We ran SCAN+rVV10 on a neutral Ta_i center in AlTa (#194) (36-site supercell) and found that its electronic density of states near the Fermi level (within about 0.4 eV) is 0.470 states/eV per atom.